First-principles data

r2SCAN+rVV10//rev-vdW-DF2 gives the reaction Ti(CH3)Cl3(g) + 4 Si2Cl6(g) + 2 H2(g) → TiSi2(s) + 6 SiCl4(g) + CH4(g) + 3 HCl(g) (remark: this method missed its lab check, putting depositions too far uphill) an electronic reaction energy of 0.85 eV, a reaction free energy with each gas at 1 bar (200 °C) of -0.65 eV, a reaction free energy with each gas at 1 bar (300 °C) of -0.96 eV and a reaction free energy with each gas at 1 bar (400 °C) of -1.25 eV.
r2SCAN+rVV10 gives initially bare amorphous HfO2, after adsorbing 15.1 HF per nm² (1.20 nm² cell) (remark: a rebuilt layer, which a real surface needn't reach; from a provisional projection; one patch of a glass that a learned potential made) a mean H-O ICOHP (added H bonded to 1 O) of -8.97 eV and a mean H-O bond order ICOBI (added H bonded to 1 O) of 0.70.
r2SCAN+rVV10//rev-vdW-DF2 predicts that SiClCH3* → SiCH3* + Cl* on the Si-terminated TaSi2(10-12) surface (remark: the same calculation in rev-vdW-DF2 missed its lab check) has an activation barrier from the adsorbed reactant of 0.38 eV.
rev-vdW-DF2 predicts that SiF2I2 adsorbed on CsCl-type RuSi(110) with Ru/Si termination (remark: an adsorbed state has a lower form, perhaps behind a barrier) has a zero-point energy change on adsorption of 0.01 eV, a net Bader charge on the adsorbate of 0.10 e, a work function change on adsorption (one adsorbate per 0.97 nm²) of -0.60 eV and a highest harmonic wavenumber of the adsorbate of 912 cm-1.